Computed values

compound, case, functional, remark, result
bixbyite indium oxide, "Cr_In center, In site with 6 O ligands, mean bond length 2.18 Å, net spin moment 2 μB when the charge is +1 and 3 μB when it is 0, metastable geometry at charge +1", HISS, the host also self-traps holes; such values missed their lab check, "vertical transition energy for radiative hole capture, initial charge state 0 0.07 eV; vertical optical ionization energy, hole to the valence band, initial charge state +1 2.12 eV"
isolated system of one neutral ruthenium atom and one neutral antimony atom, "lowest state found, E(AB) − E(A) − E(B)", scalar-relativistic CCSD(T), not checked against measurements, interatomic potential energy U(r) at r = 1.6 Å 17.28 eV; interatomic potential energy U(r) at r = 2 Å -0.074 eV; interatomic potential energy U(r) at r = 2.2 Å -1.746 eV
pristine Cu(111), "F atom (bonded to C) of intact adsorbed CF, 1.14 nm⁻² coverage", PBEsol ΔSCF on r2SCAN+rVV10 geometries, "its lab check passed, but had no case like this", "F 1s BE (vs. EF, one-point calibration to experiment) 686.02 eV"
a-Ta2O5 slab with 4.7 surface OH per nm², "reaction Ru(tmm)(CO)3 → Ru(tmm)(CO)2* + CO (Ru(tmm)(CO)3 = tricarbonyl(trimethylenemethane)ruthenium) at a full inhibitor layer of acetylacetone (enol) (bound by Hacac + OH* → C5H7O2* + H2O; 3.1 per nm²), less one molecule per cell,, supercell area of 1.27 nm²", optB88-vdW//r2SCAN+rVV10, not checked against measurements; one patch of a glass that a learned potential made; the slab has a lower form, "energy of the adsorbed products relative to the separated reactants 0.18 eV; ΔE, separated reactants → separated products 0.42 eV"